Simulation summary

r2SCAN+rVV10 run on unsupported 12-cation-layer (001) slab cleaved from ferroelectric o-Hf₀.₅Zr₀.₅O₂ (Pca21), polar axis along c, alternating Hf and Zr planes, 1 OH⁻ adsorbed on the positive surface and 1 H⁺ on the negative surface per 26 Å² cell (remark: not checked against measurements) finished: mean bond length of O bound to 2 cations (at the polarization's positive face) = 2.00 Å, mean Bader charge of O bound to 2 cations (at the polarization's positive face) = -1.29 e, mean bond length of O bound to 4 cations (at the polarization's positive face) = 2.21 Å, mean Bader charge of O bound to 4 cations (at the polarization's positive face) = -1.36 e, mean bond length of OH bound to 2 cations (at the polarization's positive face) = 2.24 Å, mean Bader charge of OH bound to 2 cations (at the polarization's positive face) = -0.71 e
HSE06 on r2SCAN geometries run on an extra Al atom in organosilicate glass (SiCOH) with two methyl groups to three Si, charge +2, Fermi level at mid-gap, mean over cells' lowest sites (remark: not checked against measurements; the glass is a bond-switching model) finished: solution energy (against a free Al atom) = -0.27 eV
HSE06 on r2SCAN geometries run on non-crystalline In–Ga–Zn oxide with [In]:[Ga]:[Zn] = 1:4:1, O atom (bonded to 2 Ga and 1 Zn; 3.92 Å from the defect) at interstitial H (charge -1; as a hydroxyl; nearest metals Ga at 2.4 Å, Ga at 2.4 Å, Ga at 2.4 Å, Ga at 2.5 Å and Ga at 2.8 Å) (remark: such values missed their lab check; a learned potential made the glass; it may ionize in a larger cell; metals trap two of the electrons, and in HSE06 such forms are almost never as stable as charge +1) finished: quadrupole coupling C_Q of ¹⁷O = 4.92 MHz
rev-vdW-DF2 on r2SCAN+rVV10 geometries run on amorphous SiOₓ with x = 1.75 (modelled as Si40O70), one H2 molecule, at one cell's bottleneck, in a ring of 7 Si and 6 O atoms, centred 2.45 Å from the nearest atom of the undisturbed glass, closest contact H to O 2.58 Å (remark: not checked against measurements; the glass is a bond-switching model) finished: barrier to permeation (highest point of the easiest path through the glass, relative to the free gas) = 0.13 eV, barrier to diffusion (highest point of the easiest path through the glass, relative to the lowest site) = 0.27 eV
PBEsol + defect scattering theory run on ruthenium (Ru) [No. 194], substitutional manganese impurity (remark: it's magnetic in only some functionals) finished: residual resistivity in the dilute limit (averaged over directions) = 0.879 μΩ cm per at.%
DFT-r2SCAN run on indium zinc oxide (amorphous, 1 In per 3 Zn), O atom (bonded to 2 In and 2 Zn; 3.02 Å from the defect) at an O vacancy (charge 0; the missing O was bonded to 2 In and 2 Zn; nearest metals In at 1.7 Å, Zn at 2.3 Å, In at 2.5 Å, Zn at 2.6 Å and Zn at 3.1 Å) (remark: not checked against measurements; a learned potential made the glass; it may ionize in a larger cell; includes a lasting rearrangement of the glass; with the core hole its sign may differ) finished: initial-state O 1s binding-energy shift (relative to its element's mean in the defect-free film) = 0.23 eV, initial-state O 1s binding-energy shift (relative to the same atom without the defect) = -0.06 eV
DFT-r2SCAN run on H at the Σ11 (113)[1-10] symmetric tilt grain boundary in bcc Mo, one solute atom per 0.99 nm² (remark: not checked against measurements) finished: free-surface segregation energy from an interstitial site in bulk Mo (negative if bound) (solute at its most stable site on either fracture surface) = -1.60 eV
rev-vdW-DF2 run on *SiHF → *SiH + *F over Ir(211) (remark: not checked against measurements) finished: reaction energy (each species adsorbed separately) = -0.05 eV